Task: estimate the r²SCAN result for ZrTa2C in Cmmm (+1% biaxial strain in the (001) plane).
Answer: calculated VBM–CBM gap 0.00 eV

Task: estimate the HISS result for AsLaRh in I4_1md.
Answer: calculated VBM–CBM gap 0.00 eV

Task: estimate the optB86b-vdW result for Al3As4Ga in P-43m.
Answer: calculated VBM–CBM gap 1.09 eV
Experiment gives Ga0.25Al0.75As (alloy, F-43m) a band gap of 2.0 eV (300 K, indirect, Schottky barrier photoresponse).

Q: What does HSE06 give for AgAu2Mg2Sc2Zn in P-4m2?
A: The calculated VBM–CBM gap is 0.00 eV.

Q: What does MN15 give for Fe2Al3Ga in C2 (-1% biaxial strain in the (001) plane)?
A: The calculated VBM–CBM gap is 1.99 eV.

Task: estimate the PBEsol result for Ga4Al2BAs7 in R3m (remark: doubtful: the gap is so narrow that the bands may be crossed or inverted).
Answer: calculated VBM–CBM gap 0.06 eV

Q: What does PBEsol give for CoCu5 in P4/mmm?
A: The calculated VBM–CBM gap is 0.00 eV.

Task: estimate the HSE06 result for HfO5Y2 in Cmcm.
Answer: calculated VBM–CBM gap 5.81 eV

Task: estimate the PBEsol result for ZnHgTi2O6 in R3 (+2.4% uniaxial strain along [0001]).
Answer: calculated VBM–CBM gap 2.30 eV

Task: estimate the GFN1-xTB (tight binding) result for AgBr3 in R-3m.
Answer: calculated VBM–CBM gap 1.34 eV

Task: estimate the HSE06 result for Zn2OS in Cm.
Answer: calculated VBM–CBM gap 2.12 eV
Experiment gives ZnO0.5S0.5 (alloy) a band gap of 2.6 eV (films by pulsed laser deposition and ALD).

Task: estimate the M08-HX result for SrCu2SiS3Se in P1 (+0.8% biaxial strain in the (001) plane).
Answer: calculated VBM–CBM gap 4.95 eV